Computed values

formula  space group  method  remark  total-energy difference E − E(ordered Pmn21) [meV per atom]
SnSSe  Cmc21  r2SCAN+D3(BJ)  -  10.01
PdPtB  Cm  r2SCAN+rVV10  doubtful: it includes the strain energy of another functional's geometry  2.018